[HSE12s] thallium platinum chloride (Tl₂PtCl₆) in Fm3̄m, cubic, (111) slab, 22.4 Å thick film: ionization potential = 7.8 eV
[DFT-PBEsol] Mg2Ag3In in Cmmm, (010) surface, 6.9 Å film: surface energy = 0.8 J/m²
[r²SCAN+rVV10] MgIn2O4 in Imma, Pb substituting for In (6-fold site), 1 in 8 (remark: doubtful: it includes the strain energy of another functional's geometry): substitution energy = 2.7 eV
[DFT-PBEsol] magnesium mercury zinc selenide (Mg₂HgZnSe₄) in I4̄2m, tetragonal: hole mass (harmonic mean over directions) = 0.278 m_e, shear modulus (Hill average) = 17.16 GPa, Young's modulus (Hill average) = 46.47 GPa, elastic constant C11 = 67.30 GPa, elastic constant C12 = 47.40 GPa
[DFT-r2SCAN] zirconium nickel boride (ZrNi₅B₂) in Immm, orthorhombic, (100) slab, 6.7 Å thick film: mean distance to the nearest neighbour = 2.060 Å, distance between the film's outermost nuclei = 5.119 Å, shortest distance between two atoms = 1.970 Å
[DFT-r2SCAN] ordered Sn₀.₂Ge₀.₈ in Cm, monoclinic, neutral vacant Ge site (Va_Ge) (site 6 of 8), simulation box of 30 atoms: mean outward shift of the defect site's first shell of neighbours = -0.439 Å, largest shift of a host atom = 1.393 Å
[DFT-r2SCAN] indium gallium aluminum arsenide (InGaAl₃As₅) in Cm, monoclinic: formation energy = -0.5 eV per atom
[HISS] NiCu₄ intermetallic in I4/mmm, tetragonal, neutral vacant Cu site (Va_Cu) (next to 8 Cu and 4 Ni), simulation box of 25 atoms: density of states within about 0.4 eV of the Fermi level = 0.291 states/eV per atom
[r²SCAN+D3(BJ)-ATM] indium aluminum antimonide (InAl₂Sb₃) in Pm, monoclinic, neutral In antisite on the Al site (In_Al) (site 1 of 4), pure-element reservoirs, 48-atom supercell (remark: doubtful: it includes the strain energy of another functional's geometry): formation energy = 0.1 eV
[DFT-r2SCAN] Ag₄Al₅ intermetallic in C2/m, monoclinic: lattice constant a = 9.136 Å, lattice constant b = 3.078 Å, lattice constant c = 11.26 Å
[DFT-HSE06] zirconium silicide (ZrSi₂) in Cmcm, orthorhombic, (100) slab, 9.2 Å thick film: calculated band gap = 0.0 eV [observed: bulk ZrSi2 (Cmcm): band gap 0 eV (metallic, no gap)]
[PBEsol+D3] Ga₄InAs₄Sb in Imm2, orthorhombic, (100) slab, 8.3 Å thick film: electron affinity = 3.9 eV
[HSE03] calcium yttrium silver selenide (Ca₂YAgSe₄) in P2/m, monoclinic, neutral vacant Ca site (Va_Ca) (site 2 of 2), simulation box of 32 atoms: calculated widest gap near the Fermi level = 0.786 eV, calculated gap between filled and empty levels = 0.053 eV
[DFT-r2SCAN] strontium tantalum oxide (Sr₃Ta₂O₇) in I4/mmm, tetragonal, neutral vacant Ta site (Va_Ta), pure-element reservoirs, 24-atom supercell: formation energy = 4.2 eV
[DFT-r2SCAN] Zr₃Pt₃Al₂Ga intermetallic in Amm2, orthorhombic (remark: doubtful: it relaxed to a cell whose proportions differ from the given one's by over 8%): formation energy = -1.1 eV per atom
[DFT (LDA)] zirconium titanium carbide (Zr₂TiC₃) in I4/mmm, tetragonal, substitutional W impurity at the Ti site (W_Ti), 1 out of 5 (remark: doubtful: it includes the strain energy of another functional's geometry): substitution energy = 1.0 eV